Calculated properties

HSE06 predicts that a Si vacancy with added 2 H near the interface of SiO2 on Si0.75Ge0.25(001) strained to Si (0.9 Å into the Si0.75Ge0.25 from interface 1) (remark: one site in one model; the defect moves or rebonds away from this site; includes a wider rearrangement of the stack; not checked against measurements) has an energy released on binding 2 free H atoms at constant charge 0 of 5.74 eV, a binding energy of 2 H atoms with respect to free atoms, positive for bound, Fermi level at the Si₀.₇₅Ge₀.₂₅ valence-band edge of 5.74 eV, a binding energy relative to 2 free H atoms (positive if bound), Fermi level at mid-gap of Si₀.₇₅Ge₀.₂₅ of 5.74 eV and a binding energy vs. 2 free H atoms (bound if > 0), Fermi energy at the conduction-band minimum of Si₀.₇₅Ge₀.₂₅ of 5.47 eV.